DFT results

* C12H9NO4 (P-1): HSE06 hybrid DFT theoretical band gap 3.9 eV
* SnP2O7 (tin(IV) pyrophosphate) (P21/c): r2SCAN meta-GGA elastic constant (C44) 31.7 GPa, elastic constant (C55) 35.2 GPa, elastic constant (C66) 49.9 GPa, elastic constant (C15) 8.2 GPa, elastic constant (C25) -3.4 GPa, elastic constant (C35) -2.0 GPa
* CsHBrCl (Ima2): r2SCAN+rVV10 mean electron effective mass 0.43 m_e
* Cu2Zn7 (P-31m): r2SCAN meta-GGA reflectance (450 nm) 79 %, reflectance (550 nm) 80 %, reflectance (633 nm) 81 %, reflectance (650 nm) 81 %